| formula | system | method | remark | result |
|---|---|---|---|---|
| AlH3Cl adsorbed on Al-terminated Ni2Al3(10-11) | - | rev-vdW-DF2 | - | shortest Al(adsorbate)–Al(surface) bond length 2.72 Å; shortest interfacial H–Al bond, adsorbate H to surface Al 1.70 Å; adsorbate Al–Cl bond length 2.13 Å; longest intra-adsorbate Al-H bond length 1.80 Å |
| Al(CH₃)F₂ adsorbate on NiAl(100), Al-terminated | - | rev-vdW-DF2 | - | shortest Al(adsorbate)–Al(surface) bond length 2.83 Å; shortest interfacial F–Al bond, adsorbate F to surface Al 1.83 Å; adsorbate Al–C bond length 1.95 Å; adsorbate C–H bond length 1.10 Å; adsorbate Al–F bond length 1.88 Å |
| Al(CH3CH(CH2)CH3)Cp adsorbed on Al-terminated D023-ZrAl3(110) | - | rev-vdW-DF2 | some starts fell apart, so it may be short-lived | shortest Al(adsorbate)–Al(surface) bond length 2.84 Å; shortest interfacial Al–Zr bond, adsorbate Al to surface Zr 2.87 Å; shortest interfacial C–Al bond, adsorbate C to surface Al 2.31 Å; longest intra-adsorbate Al-C bond length 2.26 Å; largest C-C bond length inside the adsorbate 1.54 Å |
| AlH3(N(CH3)3) adsorbed on Al-terminated Al3Ti(110) precovered with 7.1 Br per nm² | in-plane cell area 1.4 nm² | rev-vdW-DF2 | the surface itself rearranges; an adsorbed state may be short-lived; the layer has a lower arrangement that the search missed; the search may have missed a lower arrangement of the layer; may include a further rebuilding of the surface | shortest Al(adsorbate)–Al(surface) bond length 2.93 Å; shortest interfacial H–Al bond, adsorbate H to surface Al 1.72 Å; shortest interfacial H–Ti bond, adsorbate H to surface Ti 1.79 Å; adsorbate Al–N bond length 2.09 Å; longest intra-adsorbate C-N bond length 1.50 Å; longest intra-adsorbate Al-H bond length 1.73 Å |